Simulation summary

rutile-type TiO2 with 2 substitutional Al on the Ti sublattice and 1 vacancy on the O sublattice per 8-formula-unit cell, lowest arrangement found, stress-free | GGA-PBEsol (remark: not checked against measurements; a lower form of the rutile cell exists) | energy relative to 0.75 rutile TiO2 + 0.125 corundum Al2O3: 207.7 meV per formula unit